DFT results

The neutral point defect P_Co in KH2CoPO5 in No. 31 (periodic cell with 40 atoms) was studied in r²SCAN, where its average outward displacement of the defect's nearest neighbors equals 0.131 Å and its largest displacement of a host atom equals 0.888 Å.

The neutral point defect Cu_As in CuAsSe2 in No. 62 (periodic cell with 32 atoms) was studied in rVV10, where its average outward displacement of the defect's nearest neighbors equals 0.037 Å and its largest displacement of a host atom equals 0.164 Å.

The neutral point defect V_In in ScInTe2 in No. 160 (periodic cell with 28 atoms) was studied in r²SCAN, where its average outward displacement of the defect's nearest neighbors equals 0.001 Å and its largest displacement of a host atom equals 0.095 Å.

The neutral point defect V_O (site 3 of 4) in KIO3 in No. 146 (periodic cell with 40 atoms) was studied in r²SCAN, where its average outward displacement of the defect's nearest neighbors equals -0.165 Å and its largest displacement of a host atom equals 0.421 Å.

A neutral Ag-on-Ge antisite in Ag2SnGeTe4 in Fmm2 (32-atom cell) was studied in r²SCAN, where its average outward displacement of the defect's nearest neighbors equals 0.252 Å and its largest displacement of a host atom equals 0.437 Å.

Within r²SCAN, a neutral vanadium-on-Ni antisite defect in V2CoNiSi2 in No. 166 (periodic cell with 24 atoms) (remark: doubtful) is found to have an average outward displacement of the defect's nearest neighbors of -0.009 Å and a largest displacement of a host atom of 0.110 Å.

Within r²SCAN, the neutral point defect Si_Ti in Ti2Si3C5 in No. 44 (periodic cell with 50 atoms) is found to have an average outward displacement of the defect's nearest neighbors of -0.113 Å and a largest displacement of a host atom of 0.153 Å.

The neutral point defect V_Ag in Mo5RuAgAl in No. 25 (periodic cell with 32 atoms) was studied in r²SCAN, where its average outward displacement of the defect's nearest neighbors equals -0.099 Å and its largest displacement of a host atom equals 0.107 Å.

Within r²SCAN, the neutral point defect Ti_Zn in Ti6ZnAs2 in No. 157 (periodic cell with 54 atoms) is found to have an average outward displacement of the defect's nearest neighbors of 0.012 Å and a largest displacement of a host atom of 0.045 Å.

Within HSE06, the neutral point defect V_Te in K2BeGeTe4 in No. 82 (periodic cell with 32 atoms) is found to have an average outward displacement of the defect's nearest neighbors of 0.146 Å and a largest displacement of a host atom of 0.669 Å.

The neutral point defect Bi_Au in SrAuBi in No. 216 (periodic cell with 24 atoms) was studied in r²SCAN, where its average outward displacement of the defect's nearest neighbors equals 0.179 Å and its largest displacement of a host atom equals 0.213 Å.

Within r²SCAN, a neutral Ag vacancy (next to 2 Ag, 5 Al and 5 Zn) in Ag3Zn4Al4 in P-1 (33-atom cell) is found to have an average outward displacement of the defect's nearest neighbors of -0.064 Å and a largest displacement of a host atom of 0.189 Å.

Within r²SCAN, the neutral point defect V_Al (4-fold site) in LaAl4 in No. 139 (periodic cell with 25 atoms) is found to have an average outward displacement of the defect's nearest neighbors of -0.478 Å and a largest displacement of a host atom of 0.480 Å.

The neutral point defect Vac_V (14-fold site) in V4W3Cr in No. 123 (periodic cell with 32 atoms) was studied in r²SCAN, where its average outward displacement of the defect's nearest neighbors equals -0.026 Å and its largest displacement of a host atom equals 0.065 Å.

The neutral point defect V_Ga in In3GaAs3Sb in No. 160 (periodic cell with 32 atoms) was studied in r²SCAN, where its average outward displacement of the defect's nearest neighbors equals -0.224 Å and its largest displacement of a host atom equals 0.354 Å.

Within r²SCAN, the neutral point defect V_Zn (site 2 of 3) in Zn6Se5Te in No. 157 (periodic cell with 36 atoms) is found to have an average outward displacement of the defect's nearest neighbors of -0.065 Å and a largest displacement of a host atom of 0.120 Å.

Within r²SCAN, the neutral point defect Ru_Ti in Ba2TiRuO6 in No. 225 (periodic cell with 40 atoms) is found to have an average outward displacement of the defect's nearest neighbors of 0.019 Å and a largest displacement of a host atom of 0.019 Å.

Within r²SCAN, the neutral point defect V_Zn in Cd2ZnTe3 in No. 1 (periodic cell with 36 atoms) is found to have an average outward displacement of the defect's nearest neighbors of -0.132 Å and a largest displacement of a host atom of 0.167 Å.

The neutral point defect V_Ir (4-fold site) in Cr2Ir3B5 in No. 44 (periodic cell with 50 atoms) was studied in r²SCAN, where its average outward displacement of the defect's nearest neighbors equals -0.098 Å and its largest displacement of a host atom equals 0.148 Å.

The neutral point defect V_Ga in Nb2GaC in No. 160 (periodic cell with 28 atoms) was studied in r²SCAN, where its average outward displacement of the defect's nearest neighbors equals -0.035 Å and its largest displacement of a host atom equals 0.102 Å.

Within r²SCAN, the neutral point defect V_B in Al2BAs3 in No. 44 (periodic cell with 30 atoms) is found to have an average outward displacement of the defect's nearest neighbors of 0.059 Å and a largest displacement of a host atom of 0.236 Å.

The neutral point defect V_Ti (6-fold site) in Ti3ZnC2 MAX phase (periodic cell with 48 atoms) was studied in r²SCAN, where its average outward displacement of the defect's nearest neighbors equals 0.101 Å and its largest displacement of a host atom equals 0.104 Å.

Within r²SCAN, the neutral point defect V_Ga (site 1 of 5) in Ga7AlP8 in No. 6 (periodic cell with 32 atoms) is found to have an average outward displacement of the defect's nearest neighbors of -0.041 Å and a largest displacement of a host atom of 0.062 Å.

Within PBEsol, the neutral point defect Ge_Ni (next to 4 Ge and 8 Ni) in FeNi6Ge in No. 123 (periodic cell with 32 atoms) is found to have an average outward displacement of the defect's nearest neighbors of 0.025 Å and a largest displacement of a host atom of 0.138 Å.